Compound; Symmetry; Case; Method; Remark; Result
tetragonal Au1 La2 Rh2; P4/mbm; neutral La on the Au site (La_Au), simulation box of 30 atoms; DFT-PBEsol; -; density of states within about 0.4 eV of the Fermi level 0.615 states/eV per atom
tetragonal Al4 Ir3 Rh1; I4/mmm; Zn at the Al position (Zn_Al), sublattice concentration 1/16; DFT-HSE06; -; density of states within about 0.4 eV of the Fermi level 0.137 states/eV per atom
orthorhombic ordered In1.5Ga1.5S4; Imm2; neutral missing S atom (V_S) (site 4 of 4), simulation box of 28 atoms; PBEsol+D3(BJ); doubtful: the average over energy may be far from the value at the Fermi level itself, and can even change the other way; density of states within about 0.4 eV of the Fermi level 0.207 states/eV per atom
hexagonal S4 V3; P63/m; Br at the S position (Br_S) (4-fold site), 6.25% Br doping; DFT-r2SCAN; -; density of states within about 0.4 eV of the Fermi level 0.453 states/eV per atom
LaCu2GaGe; I4mm; Sn substituting for Ga, 1 in 5; r2SCAN+SOC; -; density of states within about 0.4 eV of the Fermi level 0.354 states/eV per atom
monoclinic Al4 W1; Cm; Zr at the W position (Zr_W) (11-fold site), sublattice concentration 1/9; AM05; -; density of states within about 0.4 eV of the Fermi level 0.318 states/eV per atom
AuCu3-type UAl3; -; neutral native U interstitial (U_i), simulation box of 32 atoms; DFT (LDA); -; "density of states within about 0.4 eV of the Fermi level 1.528 states/eV per atom; net spin moment of the cell 0.011 μB; largest spin moment on one atom 1.876 μB"
rhombohedral La3 Rh2; R-3; neutral missing Rh atom (V_Rh), simulation box of 30 atoms; DFT-r2SCAN; -; density of states within about 0.4 eV of the Fermi level 0.826 states/eV per atom